With r2SCAN, we obtain for In6PdRh5 (Cmmm) an electron occupation of the 5p subshell per indium atom of 2.0 and a mean energy of the filled indium 5p states measured from the Fermi level of -4.22 eV. Calculations on Ca2Cs3O6Pu (C2/m) with HSE06 yield a calculated Eg of 2.81 eV.